Computed values

Crystal; System; Functional; Remark; Net Cu growth per cycle (400 °C) [atoms/nm²]
Cu(111) substrate under thermal ALD of Cu (Cu(dmap)2 dose, then H2O); doses: 10 Pa for 2 s then 100 Pa for 10 s, with 5 s purges, dmap: 1-dimethylamino-2-propoxide; a mean-field microkinetic model on r2SCAN+rVV10//rev-vdW-DF2 (worse than guessing on published processes); "this model missed its lab check; deposition by the precursor itself is probably false at low temperatures; the precursor already loosens a ligand as it lands; the model has no sink for the precursor's carbon, so any that stays limits growth; saturation is unsure, as dense layers rebuild the surface; unlimited, CVD-like growth from an endless supply of gas, with solid C favoured"; 120000